First-principles data

According to RPBE, Ag diffusion along the Σ11 (113)[1-10] symmetric tilt grain boundary in fcc Rh (remark: the same calculation in r2SCAN missed its lab check) has an activation energy including any defect formation (along [1-10]) of 2.32 eV, an activation energy including any defect formation (along [33-2]) of 3.01 eV, an activation energy in the easiest direction minus the bulk's of -0.88 eV and an activation energy in the easiest direction minus the bulk's, plus the segregation energy of -1.22 eV.
At the r2SCAN with a full core hole level, the mean spectrum of 8 random O atoms in amorphous indium gallium zinc oxide with an atomic ratio of In:Ga:Zn = 3:1:2 (defect-free, melt-quenched sample 6, broadened by 1 eV, energy scale aligned to the experimental peak of ZnO) (remark: such values missed their lab check; a learned potential made the glass) shows an onset of the O K-edge absorption (where the cross-section reaches 0.25 Mb) of 531.84 eV, a centroid of the O K-edge absorption (over 528 to 548 eV) of 538.47 eV and a peak energy of the O K-edge absorption (the only peak) of 534.4 eV.
At the optB86b-vdW on r2SCAN geometries level, vacancy-assisted magnesium migration in IrSi (iridium monosilicide) (Pnma) (replacing silicon, paired with a silicon vacancy, b the shortest and c the longest axis) (remark: not checked against measurements) shows a solute-vacancy binding energy (positive if they attract) of 0.28 eV.
According to rev-vdW-DF2, MoO(NH<sub>3</sub>)Cl<sub>4</sub>* rearrangement to MoO(HCl)(NH<sub>2</sub>)Cl<sub>3</sub>* over Mo/N-terminated β-Mo<sub>2</sub>N(001) (remark: this method puts whole depositions too far uphill) has a reaction energy (each species adsorbed separately) of 1.52 eV.
According to HSE06-D3(BJ)//r2SCAN+rVV10, the reaction O-AlEt2* + N2H4 → O-AlEt(NHNH2)* + C2H6 (co-reactant's ligand exchange; following O-H* + AlEt3 → O-AlEt2* + C2H6; the grafted Al is bonded to one O and one OH of the surface) on α-cristobalite SiO<sub>2</sub>(101) with a single-silanol density of 4.9 nm⁻² (cell area 1.63 nm²) has a lowest unoccupied level of the slab (after the step, with any gaseous product gone, relative to vacuum) of -1.02 eV.
At the DD-r2SCAN level, Si on Ga's site next to a vacancy of Ga in wurtzite GaN (P63mc) (net spin 1 μB at charge -1 and 0 μB at charge -2) (remark: such values missed their lab check) shows a vertical emission energy if radiative (electron capture at charge -1) of 0.84 eV, a vertical photoionization energy (electron release from charge -2) of 2.13 eV, a vertical emission energy if radiative (hole capture at charge -2) of 1.56 eV and a vertical photoionization energy (hole release from charge -1) of 2.85 eV.
At the HSE06 on r2SCAN geometries level, an O atom (bonded to 3 In; 3.61 Å from the defect) at an O vacancy (charge 0; the missing O was bonded to 3 In; nearest metals In at 2.1 Å, In at 2.2 Å, In at 2.8 Å, In at 3.6 Å and In at 3.6 Å) in amorphous indium gallium zinc oxide with an atomic ratio of In:Ga:Zn = 10:1:1 (remark: such values missed their lab check; a learned potential made the glass; it may ionize in a larger cell; includes a lasting rearrangement of the glass) shows a quadrupole coupling C_Q of ¹⁷O of 5.27 MHz.
According to GGA-PBEsol, N at the Σ19 (116)[1-10] symmetric tilt grain boundary in bcc W (one solute atom per 0.62 nm²) (remark: only its sign in r2SCAN was checked against measurements) has a Rice-Wang change in the work of separation per solute atom (negative if embrittling) (solute left where the cleavage finds it) of -0.25 eV.
At the HSE06 on r2SCAN+rVV10 geometries level, rocksalt CaO with 1 Ca replaced by Mg in a supercell of 16 formula units (at equilibrium lattice parameters) (remark: not checked against measurements) shows an energy relative to 0.937 rock-salt CaO + 0.063 rock-salt MgO of 49.2 meV per formula unit.
According to rev-vdW-DF2, Al(CH3)2 adsorbed on Al-terminated γ-TiAl(110) precovered with 3.7 CH3CH(CH3)O per nm² (1.37 nm² cell) (remark: the layer rearranges into a higher form than its reference, and a lower one may exist; the search may have missed a lower arrangement of the layer) has a net Bader charge on the adsorbate of 0.27 e, a work function change on adsorption of 0.27 eV and a highest harmonic wavenumber of the adsorbate of 3024 cm-1.
According to PBEsol ΔSCF on r2SCAN+rVV10 geometries, an O atom (in C4H10AlO3; bonded to H, O and Al; donating an H bond to O) of the adsorbed product of the step O-AlEt2* + O3 → O-AlEt(CH2CH2-OOOH)* (earlier: AlEt3 monomer binds at O-H and loses Et as C2H6) on hydroxylated α-Al<sub>2</sub>O<sub>3</sub>(0001) (15.3 bridging OH/nm²) (areal coverage of 0.73 per square nanometer) (remark: its lab check passed, but had no case like this; the product may have lower forms; less sure, as electrons probably drifted into a level that the hole pulls down) has a core-level O 1s binding energy (from the vacuum level of the adsorbate-free surface, calibrated to one measured line) of 537.65 eV and a core-level O 1s binding-energy shift (relative to the substrate's own line) of 3.31 eV.
According to ωB97M-V//r2SCAN+rVV10, the reaction Ba(HCOO)2* → Ba vacancy + Ba(HCOO)2(g) at a top Ba atom (originally bonded to 7 F) on BaF2(111) (1.48 nm² cell) (remark: not checked against measurements) has a desorption energy of the etch product of 5.38 eV.
At the r2SCAN ΔSCF on HSE06 geometries level, an In atom (bonded to 5 O at 2.08 to 2.17 Å; 5.2 Å from the defect's centre; 1.2 Å into the amorphous InGaZnO4 from the interface) at an O vacancy with added H (charge +3; 2.4 Å into the amorphous InGaZnO4 from the interface) in a stack of a-SiO<sub>2</sub>/a-InGaZnO<sub>4</sub> stack (model 2) (remark: atoms' shifts narrowly missed their lab check; one small model of the interface; includes a wider rearrangement of the stack; an unsure alignment; atoms move off their sites; the passivant doesn't stay bonded at the defect) shows a core-level In 3d binding-energy shift (relative to the same atom without the defect) of 0.30 eV.
According to transition-state theory on PBEsol, a single Al adatom at a B step (with a triangular microfacet) of Pd(111) (remark: the same calculation in r2SCAN+rVV10 missed its lab check on barriers; the adatom is metastable, as it's lower once it enters or rearranges the surface; the program warned about an electronic state) has a rate per path of hopping on the terrace (25 °C) of 8.2e+09 s⁻¹, a rate per path of hopping on the terrace (100 °C) of 2.8e+10 s⁻¹ and a rate per path of hopping on the terrace (250 °C) of 1.2e+11 s⁻¹.
At the binary-encounter-Bethe (BEB) theory on Hartree-Fock orbitals with an ωB97M-V threshold level, gaseous GaBr2 (name: gallium dibromide) (remark: this method missed its lab check) shows a peak total electron-impact ionization cross section of 10.8 Å².
According to r2SCAN + one-dimensional multiphonon theory with HSE06 coupling, Al<sub>C</sub> in 4H-silicon carbide (at a hexagonal (h) C lattice site, total spin moment 1 μB in the 0 charge state and 0 μB in the -1 charge state, a metastable rather than ground state in the -1 charge state) (remark: the same atoms are lower as another defect; other routes probably dominate; such values missed their lab check badly, and real capture can be far faster) has a direct multiphonon capture cross-section at 300 K (electron capture at charge 0) of 5.9e-19 cm².